Calculated properties

Crystal	Case	Functional	Remark	Decrease in IR intensity per cell (single-line equivalent, matched by peak height) [km/mol]
amorphous SiO2 with 4.1 OH per nm²	loss peak (mostly the symmetric C-H stretch of CH3 bonded to C) in the infrared difference spectrum (after less before, reacting groups only, field normal to the surface, 20 cm-1 line width) of the step O-H* + O-Hf(NEtMe)3* → (O)2Hf(NEtMe)2* + HNEtMe (earlier: Hf(NEtMe)4 binds at O-H and loses NEtMe as HNEtMe), 1.5 nm² cell	r2SCAN+rVV10	not checked against measurements; one small patch, and a learned potential made the glass; the product may have lower forms	8.8
(110)-oriented silicon with hydrogen surface termination outside the reaction site	loss peak (mostly the Si-H stretch of SiH bonded to Ge and two Si) in the infrared difference spectrum (after less before, reacting groups only, field normal to the surface, 20 cm-1 line width) of the step GeH3* → GeH* + H2(g) (at two bonded surface atoms (Ge-GeH3 and Ge-H)), 1.3 nm² per periodic cell	r2SCAN+rVV10	not checked against measurements; this method's intensities are noisy on Si and Ge, and weak ones by twofold or more; the product may have lower forms	8.5